First-principles data

Nb5Se2S2(001) surface (C2/m), 20.8 Å thick film by DFT (PBEsol) => computed electronic band gap 0.0 eV